First-principles data

bare CoSi2(111), ending in a Si-Co-Si trilayer, surface Si atom (bonded to 3 Co and Si, and to Si of the adsorbate; level with the adsorbate-free surface's top heavy atom) beside reacted SiI4 (split into I2Si (on Co and Si) and 2 × I (on Co and Si)), coverage 0.91 per nm² by RPBE ΔSCF on r2SCAN+rVV10 geometries (remark: its lab check passed, but had no case like this; other products may be lower) => Si 2p3/2 core-level binding energy (CLBE, Fermi-level reference, aligned to one measured peak) 99.20 eV, ΔBE(Si 2p3/2) vs. the substrate peak -0.29 eV
the reaction CH3CH2I* → C2H5* + I* on Ru(0001) precovered with 11.8 F per nm², 1.02 nm² cell by rev-vdW-DF2 (remark: this method missed its lab check on clean surfaces' barriers; the barrier may be far too high, as the path may not begin at the reactant's lowest pose; only an estimate, as no saddle converged) => barrier height from the adsorbed reactant to the transition state 1.97 eV, transition-state level on the energy profile, with the gas-phase reactant as zero 0.60 eV, change in transition-state energy from the clean surface, with both energies relative to the gas 1.92 eV
Si2H6* → SiH3SiH2* + H* on Co/Si-terminated CoSi(100) with 1.9 Cp/nm² preadsorbed, 1.56 nm² surface supercell by rev-vdW-DF2 (remark: not checked against measurements; it may split as it lands) => reaction energy with each species adsorbed separately -0.49 eV
bixbyite lanthanum oxide, substitutional Pd on the La site, Wyckoff 8a site, 6-fold coordinated by O, mean neighbour distance 2.45 Å by r2SCAN with HSE06 band edges (remark: a charge may not be stable) => 0–0 transition energy for electron capture starting from charge state 0 2.75 eV, reorganisation energy λ for electron capture by a centre of charge 0 1.26 eV, mean phonon energy ħω for electron capture at q = 0 42 meV, lower bound on the Huang–Rhys factor S for electron capture in charge state 0 30.0, classical barrier for electron capture by multiphonon emission at a center of charge 0 0.44 eV, luminescence band width at 300 K for capture of an electron by the defect with charge 0 0.66 eV